Task: estimate the r²SCAN result for Mn₄TaHf in P-6m2, No. 187.
Answer: average formation energy E_f for a vacancy set 2.79 eV

Q: What does r²SCAN give for AlZrHfSc in Pmmm, No. 47?
A: The average formation energy E_f for a vacancy set is 2.13 eV.